Computed values

Ca$_2$MnO$_3$ (Immm) by rev-vdW-DF2+U => theoretical E$_{gap}$ 3.07 eV
PtNi$_3$Al$_4$ (Im$\bar{3}$m) by LAK => electronic density of states near the Fermi level (within about 0.2 eV) 0.406 states/eV per atom